| crystal | system | method | remark | position of the slab's lowest empty electronic level after the step and loss of any gaseous product (vacuum level set to zero) [eV] |
|---|---|---|---|---|
| hydroxylated α-cristobalite SiO2(101) (4.9 OH/nm², single silanols) | etch step (*O)3Si(CH3) + CF3(g) → (*O)3Si(CH2•) + CHF3(g) (CF3• taking H), 1.63 nm² surface cell | HSE06-D3(BJ)//r²SCAN+rVV10 | - | -2.90 |
| (111)-oriented germanium in which every top surface atom carries one H atom | etch step (*Ge)GeH2Cl + HF(g) → *GeH + GeH2ClF(g) (HF breaking the last Ge-Ge back bond), 1.25 nm² surface cell | HSE06-D3(BJ)//r²SCAN+rVV10 | its k-points omit Γ, so the gap may be too wide | -3.04 |